Computed values

compound & system & method & remark & energy of segregation from the center of the slab (negative if exothermic) [eV per N] \\
\hline
slab model of the orthorhombic Pca21 HfO$_{2}$ (010) surface (free-standing, 6 cation layers) & polar axis c, 2×1 cell, bare, doped with 2 N for O and 1 O vacancy per 53 Å² cell, dopants in the outermost cation layer at the face with the higher vacuum level before doping & PBEsol on r²SCAN+rVV10 geometries & the same calculation in r2SCAN+rVV10 missed its lab check; the doped film is only metastable with the dopants in the middle; includes a rearrangement of a face with the dopants in the middle & -0.094 \\